wurtzite aluminum nitride, Zr-for-Al substitution paired with a Ge-for-Al substitution, charge +1, spin 1/2, about Cs symmetry, nucleus: Al with 4 N at 1.87 to 1.93 Å, 3.0 Å from the atom with the most spin / PBEsol on HSE06 geometries (remark: this charge is never the stable one; the isotropic part lacks core polarization) / isotropic ²⁷Al hyperfine coupling a 19.4 MHz / axial ²⁷Al hyperfine coupling b (A∥ = a + 2b) 0.21 MHz